Crystal & Space group & Case & Functional & Remark & Computed E_gap [eV] \\
\hline
ordered In0.25Ga0.75P0.5Sb0.5 & C2 & - & PBEsol+D3(BJ) & - & 0.44 \\
BaLaPd2Ga2 & - & (11-20) film, about 9 Å thick, with Pb for the outermost Ga & WC & - & 0.00 \\
Y4IrAg3(110) surface & P4/mmm & 12.4 Å film & r2SCAN & - & 0.00 \\
Ag3Zn3Al2 & C2/m & (010) surface, 9.1 Å film & HSE06 & - & 0.00 \\
Hf2WIrO8 & Cmm2 & - & r2SCAN & - & 0.00 \\
CuLi4 & I4/m & - & HSE06 & - & 0.00 \\
Ni5Hg & Cmmm & - & HSE06 & doubtful: the cell isn't fully relaxed & 0.00 \\
CaYPTe & R3m & - & HSE06 & - & 1.03 \\